crystal & space group & system & functional & remark & result \\
\hline
InGaO$_3$ & No. 8 & -1.5% isotropic strain within the (100) plane & PBE & - & distance from gallium to the furthest atom in its first coordination sphere 2.153 angstrom; strain along the (100) plane normal 2.631 % \\
Ga$_3$Al$_3$NAs$_5$ & No. 25 & +1.6% isotropic strain within the (001) plane & PBE & - & distance from gallium to the furthest atom in its first coordination sphere 2.474 angstrom; strain along the (001) plane normal -1.510 % \\
Ga$_2$Al$_2$AsP$_3$ & No. 42 & - & PBE & - & distance from gallium to the furthest atom in its first coordination sphere 2.467 angstrom \\
InGaAlSb3 & Imm2 & - & PBEsol & - & distance from gallium to the furthest atom in its first coordination sphere 2.674 angstrom \\
Mn$_6$GaAl & No. 65 & +1.6% isotropic strain within the (001) plane & PBEsol & - & distance from gallium to the furthest atom in its first coordination sphere 2.678 angstrom; strain along the (001) plane normal -0.850 % \\
InGa$_2$AlSb$_4$ & No. 25 & at 6 gigapascals & r2SCAN & - & distance from gallium to the furthest atom in its first coordination sphere 2.593 angstrom; ΔV/V$_0$ -8.985 % \\
Ti$_2$GaAl & No. 65 & - & PBEsol & - & distance from gallium to the furthest atom in its first coordination sphere 2.802 angstrom \\
Ga$_3$AsSb$_2$ & No. 44 & - & PBE & - & distance from gallium to the furthest atom in its first coordination sphere 2.691 angstrom \\
GaTaO$_4$ & No. 36 & -2% isotropic strain within the (010) plane & PBE & - & distance from gallium to the furthest atom in its first coordination sphere 2.100 angstrom; strain along the (010) plane normal 1.950 % \\
Ga$_2$AlN$_3$ & No. 8 & +1.5% isotropic strain within the (100) plane & PBEsol & - & distance from gallium to the furthest atom in its first coordination sphere 1.976 angstrom; strain along the (100) plane normal -1.110 % \\
In$_3$GaTeSe$_3$ & No. 8 & uniaxially strained by +1% along [001] & PBE+D3(BJ) & - & distance from gallium to the furthest atom in its first coordination sphere 2.673 angstrom; mean ε$_{trans}$ -0.290 % \\
ScInGaN$_3$ & No. 8 & -1.6% isotropic strain within the (100) plane & PBEsol & - & distance from gallium to the furthest atom in its first coordination sphere 2.010 angstrom; strain along the (100) plane normal 1.539 % \\
YInGa2O6 & Cm & +2.4% uniaxial strain along [100] & PBE & - & distance from gallium to the furthest atom in its first coordination sphere 2.179 angstrom; mean ε$_{trans}$ -0.659 % \\
In$_2$GaAlAs$_4$ & No. 25 & - & PBE & - & distance from gallium to the furthest atom in its first coordination sphere 2.523 angstrom \\
Sc6GaN7 & Immm & - & PBEsol & - & distance from gallium to the furthest atom in its first coordination sphere 2.233 angstrom \\
GaAl$_7$P$_8$ & No. 6 & uniaxially strained by -2% along [010] & r2SCAN & - & distance from gallium to the furthest atom in its first coordination sphere 2.373 angstrom; mean ε$_{trans}$ 0.473 % \\
Ga2B2N3P & Pmm2 & at 6 GPa & PBE+D3(BJ) & - & distance from gallium to the furthest atom in its first coordination sphere 1.959 angstrom; ΔV/V$_0$ -6.623 % \\
Ag$_2$Co$_2$AlGaO$_6$ & No. 25 & +1.2% isotropic strain within the (001) plane & PBE & not the ground state & distance from gallium to the furthest atom in its first coordination sphere 1.996 angstrom; strain along the (001) plane normal -1.142 % \\
In$_4$Ga$_2$As$_3$Sb$_3$ & No. 5 & uniaxially strained by +1.2% along [001] & r2SCAN & - & distance from gallium to the furthest atom in its first coordination sphere 2.671 angstrom; mean ε$_{trans}$ -0.375 % \\
GaAl$_2$P$_2$As & No. 8 & +3% isotropic strain within the (001) plane & PBE & - & distance from gallium to the furthest atom in its first coordination sphere 2.512 angstrom; strain along the (001) plane normal -1.193 % \\
Ga$_3$AlO$_6$ & No. 8 & -1% isotropic strain within the (001) plane & PBEsol & - & distance from gallium to the furthest atom in its first coordination sphere 2.052 angstrom; strain along the (001) plane normal 0.660 % \\
Ag$_6$GaBi & No. 25 & -1.5% isotropic strain within the (001) plane & PBE & - & distance from gallium to the furthest atom in its first coordination sphere 3.117 angstrom; strain along the (001) plane normal 1.855 % \\
InGaAlN$_3$ & No. 8 & -0.5% isotropic strain within the (001) plane & PBEsol & - & distance from gallium to the furthest atom in its first coordination sphere 1.988 angstrom; strain along the (001) plane normal 0.403 % \\
AgZn2GaO4 & P2/m & +2.4% uniaxial strain along [001] & PBEsol & - & distance from gallium to the furthest atom in its first coordination sphere 2.049 angstrom; mean ε$_{trans}$ -1.131 % \\